DFT results

FeCo5Al2 (space group I4/mmm) by PBEsol -> heat of formation -0.25 eV/atom
TaMo₂TiTe₈ (space group P-6m2, hexagonal) by r2SCAN+rVV10 -> heat of formation -0.42 eV/atom
Nb2Pd3Pt3 (space group Pmmm) by HSE06 -> heat of formation -0.71 eV/atom
Al₂Cu₃Ti₃Ni₂ (space group Pm, monoclinic) by LDA (remark: doubtful: it includes the strain energy of another functional's geometry) -> heat of formation -0.21 eV/atom
C₂H₄N₄ (space group P2₁/c, monoclinic) by HSE06+D3(BJ) (remark: doubtful: it includes the strain energy of another functional's geometry) -> heat of formation -0.05 eV/atom
Zn4HgO5 (space group C2/m) by SevenNet-0 (machine-learned potential) -> heat of formation -1.06 eV/atom
Na2PuCl6 (space group C2/m) by PET-OMat-S (machine-learned potential) -> heat of formation -1.97 eV/atom
magnesium boron nitride (space group P4/mmm, tetragonal) by vdW-DF2 -> heat of formation -1.17 eV/atom